LDA predicts that BaIrAl2In2 (Pmc21) (remark: doubtful: it includes the strain energy of another functional's geometry) has a ΔHf of -0.42 eV per atom.
PET-OMat-S (machine-learned potential) predicts that SrTe3 (P-421m) has an average volume per atom of 33.3 Å³ per atom.
PBEsol predicts that a slab cut parallel to the (001) plane of ordered Mg0.2Cd0.8O (about 9 Å thick, with zinc in place of the outermost cadmium) has an IP of 5.66 eV.
r2SCAN gives AuSbS2(100) surface (P-1) (10.7 Å thick) a surface energy per unit area of 0.21 J m-2.
CAM-B3LYP predicts that Cu substituting for Ge in alpha-cristobalite GeO2 (P41212) (1 in 8) has a calculated E_LUMO − E_HOMO of 5.355 eV, a M_tot per cell of 3 μ_B and a maximum spin magnetic moment on a single atom of 1.143 μ_B.
PET-OMat-S (machine-learned potential) gives Y2Ge5(100) surface (Pmmn) (3.9 Å thick) a surface energy per unit area of 0.79 J m-2.
HISS predicts that Rb3AuSn4(100) surface (Pmmn) (17.7 Å thick) has a calculated minimum vertical band gap of 0.586 eV.
r2SCAN+D3(BJ) gives a neutral F_i center in Pt3SnSeS7 (Cm) (pure-element reservoirs, 24-atom supercell) a defect formation enthalpy ΔHf of -0.60 eV.
SevenNet-0 (machine-learned potential) predicts that Rh8Pt(100) surface (I4/mmm) (8.1 Å thick) has a surface energy per unit area of 1.91 J m-2.
HSE06 predicts that a Li_Pt center in PtCu3 (Pm-3m) (1 out of 8) has a D(E) averaged from about 0.4 eV below to about 0.4 eV above EF of 0.238 states/eV per atom.
GAM gives the (100) surface of RuB2 (Pmmn) (10.0 Å film) an E_vac − EF of 4.87 eV.
vdW-DF2 predicts that ZrPt6Zn5(010) surface (Cmmm) (12.0 Å thick) has an E_vac − EF of 5.14 eV.